Calculated properties

## orthorhombic AlCs2H3F2 in Amm2, #38
MGGAC results
remark: doubtful
orientationally averaged effective hole mass (harmonic average): 4.692 m₀

## orthorhombic BiLaO2IBr in Imm2, #44
TASK results
orientationally averaged effective hole mass (harmonic average): 1.396 m₀
median optical transition energy E_med: 7.551 eV

## tetragonal CdRb2F4 in I4/mmm, #139
DFT-PBEsol results
orientationally averaged effective hole mass (harmonic average): 0.989 m₀
G_Hill: 16.56 GPa
Hill-averaged Young's modulus: 43.79 GPa
elastic stiffness c11: 78.31 GPa
elastic stiffness c12: 17.66 GPa

## triclinic Fe2Ge8As3P5 in P1, #1
DFT (r2SCAN) results
orientationally averaged effective hole mass (harmonic average): 2.258 m₀
median optical transition energy E_med: 3.517 eV

## rhombohedral YCaPS in R3m, #160
r2SCAN+rVV10 results
orientationally averaged effective hole mass (harmonic average): 0.467 m₀

## Bi5SbTe4S5 in Cm
r2SCAN+D3(BJ) results
remark: doubtful
orientationally averaged effective hole mass (harmonic average): 1.211 m₀

## monoclinic ordered In0.5Al0.5Se in Cc, #9
DFT (LDA) results
orientationally averaged effective hole mass (harmonic average): 0.514 m₀

## Pb4O2SBr2 in C2/m, sheet, 2 layers
vdW-DF-cx results
orientationally averaged effective hole mass (harmonic average): 1.086 m₀

## cubic ZnLi2Si in F-43m, #216
optPBE-vdW results
remark: doubtful: the gap is so narrow that the bands may be inverted
orientationally averaged effective hole mass (harmonic average): 0.123 m₀

## tetragonal VNbTa2O10 in P-4m2, #115
DFT (r2SCAN) results
remark: doubtful
orientationally averaged effective hole mass (harmonic average): 1.713 m₀

## ZnCd4S4Se in P1
BEEF-vdW results
orientationally averaged effective hole mass (harmonic average): 0.301 m₀

## monoclinic SnKFI2 in P21/m, #11, isolated sheet, 2-layer-thick film
rVV10 results
orientationally averaged effective hole mass (harmonic average): 0.802 m₀

## Cs4Sb2O5 in Cm
DFT-PBEsol results
remark: doubtful
orientationally averaged effective hole mass (harmonic average): 2.042 m₀

## monoclinic Au2Y2Sr2Se3S3 in Pm, #6
DFT (r2SCAN) results
remark: doubtful
orientationally averaged effective hole mass (harmonic average): 0.721 m₀

## ZrTeSe4 in C2/m, sheet, 1 layer
rVV10 results
orientationally averaged effective hole mass (harmonic average): 0.273 m₀

## monoclinic GaAlIn3P2As3 in Pm, #6
MGGAC results
orientationally averaged effective hole mass (harmonic average): 0.253 m₀